Calculated properties

VCo3Al2 intermetallic in P4/mmm / r²SCAN / lowest optical phonon at the zone centre (negative if imaginary) 153.1 cm⁻¹
BiSbTe3 in C2/m / LDA / formation energy -0.15 eV/atom